Simulation summary

[r²SCAN+rVV10] cubic C (110) deposited on YF₃ (010): work of separation W_sep = 0.30 J/m2, interface dipole barrier = -0.07 eV
[r²SCAN+rVV10] Cu₃TaSe₄ (110) deposited on Rb₂PtC₂ (101̄0): work of separation W_sep = 0.66 J/m2, interface dipole barrier = 3.75 eV
[r²SCAN+rVV10] Os (0001)/rutile-type TiO₂ (110) interface (remark: this method failed a lab check: a work of adhesion's change between two substrates): work of separation W_sep = 1.01 J/m2, work of adhesion (capped at twice the metal surface energy) = 1.01 J/m2, contact angle θ = 136 degrees
[r²SCAN+rVV10] P3121 GeO2(10-10) on Pmc21 InGaN2(010) [wurtzite (10-10)]: work of separation W_sep = 1.79 J/m2, interface dipole barrier = 0.76 eV
[r²SCAN+rVV10] Fe (111) deposited on Si (111) (remark: this method failed a lab check: work of separation): work of separation W_sep = 4.72 J/m2
[r²SCAN+rVV10] P-43m Cu3TaSe4(110) on Cmcm InBr(110): work of separation W_sep = 0.57 J/m2, interface dipole barrier = 1.06 eV
[r²SCAN+rVV10] Pna21 LiB3O5(210) on P41212 SiO2(101): work of separation W_sep = 1.76 J/m2, interface dipole barrier = 0.38 eV
[r²SCAN+rVV10] TiGa₃ (001) deposited on TaP (001) (remark: the work of separation and contact potential missed their lab checks): work of separation W_sep = 2.63 J/m2, ΔΦ (TiGa₃ relative to TaP) = -0.04 eV
[r²SCAN+rVV10] Cr (110)/α-cristobalite-type SiO₂ (111) interface (remark: this method failed a lab check: a work of adhesion's change between two substrates): work of separation W_sep = 0.82 J/m2, work of adhesion (capped at twice the metal surface energy) = 0.82 J/m2, contact angle θ = 138 degrees
[r²SCAN+rVV10] Zr₅Al₃C (0001) deposited on TmAu (111) (remark: the work of separation and contact potential missed their lab checks): work of separation W_sep = 3.15 J/m2, ΔΦ (Zr₅Al₃C relative to TmAu) = -0.51 eV
[r²SCAN+rVV10] rhombohedral Al₂O₃ (011̄2) deposited on AlAsO₄ (011̄2): work of separation W_sep = 1.76 J/m2, interface dipole barrier = -0.55 eV
[r²SCAN+rVV10] IrF₃ (0001) deposited on GaAsO₄ (0001): work of separation W_sep = 2.15 J/m2